{"formula": "rhombohedral BiScPb2O6", "sg": "No. 148", "case": "-0.75% uniaxial deformation along [0001]", "xc": "HSE12", "calculated smallest direct gap [eV]": 3.223}
{"formula": "BaCrS2", "sg": "P4/nmm", "case": "spins parallel", "xc": "mBEEF", "volume [Å³/atom]": 25}
{"formula": "trigonal Al2TiBi3O9", "sg": "No. 164", "xc": "MACE-MPA-0 (machine-learned potential)", "volume [Å³/atom]": 11}
{"formula": "In2ZnSiO4", "sg": "C2/m", "case": "+4.5% biaxial strain in the (001) plane, other dimensions held", "xc": "WC", "calculated band gap [eV]": 0.0}
{"formula": "cubic La2AsN", "sg": "No. 227", "xc": "PBEsol", "formation energy [eV/atom]": -1.3}
{"formula": "rhombohedral Mo2NbC2", "sg": "No. 166", "xc": "r2SCAN+rVV10", "formation energy [eV/atom]": -0.3}
{"formula": "tetragonal Ni4Co4Fe", "sg": "No. 139", "xc": "PET-OMat-S (machine-learned potential)", "elastic constant C44 [GPa]": 129.7, "Poisson's ratio (Hill average)": 0.295, "longitudinal speed of sound in a polycrystal [km/s]": 5.770, "transverse speed of sound in a polycrystal [km/s]": 3.112, "elastic Debye temperature [K]": 466.8}
{"formula": "Nb3WMo4", "sg": "P4/mmm", "xc": "PBEsol", "lowest optical phonon at the zone centre (negative if imaginary) [cm⁻¹]": 64.39}
{"formula": "tetragonal Ir2Ru4Nb3Hf3", "sg": "No. 123", "xc": "HSEsol", "density of states within about 0.4 eV of the Fermi level [states/eV per atom]": 0.706}
{"formula": "Rb2SiH6", "sg": "Fm-3m", "xc": "PET-MAD-S 1.6 (machine-learned potential)", "bulk modulus [GPa]": 19}
{"formula": "orthorhombic SnZn2Co2Si", "sg": "No. 38", "xc": "MACE-MPA-0 (machine-learned potential)", "bulk modulus [GPa]": 120}
{"formula": "trigonal Ga2Pd4Mg3", "sg": "No. 164", "case": "biaxially strained by +2.4% in the (0001) plane, cell otherwise fixed", "xc": "r2SCAN", "remark": "doubtful", "density of states within about 0.2 eV of the Fermi level [states/eV per atom]": 0.349, "energy relative to the unstrained cell [meV/atom]": 14.77}